Computed values

PET-OMat-S (machine-learned potential) run on (010) PdV4 surface [Fmmm, orthorhombic], film thickness 6.4 Å finished: γ_surf = 2.28 J/m2
DFT-r2SCAN run on (010) NiPt3RhW surface [Cmcm, orthorhombic], film thickness 14.0 Å finished: γ_surf = 1.54 J/m2